Calculations on cubic BaPbO3 (Pm-3m) with GGA-PBEsol (remark: doubtful) yield a density of states within about 0.2 eV of the Fermi level of 0.114 states/eV per atom. Calculations on monoclinic Sn₂SeTe (Cm, No. 8) (+1.5% [001] uniaxial strain) with GGA-PBEsol yield a lattice constant a of 13.57 Å, a lattice constant b of 6.129 Å, a lattice constant c of 8.774 Å, a density of 6.406 g/cm³, a mean distance to the nearest neighbour of 2.994 Å and a shortest distance from Te to its first shell of neighbours of 3.066 Å.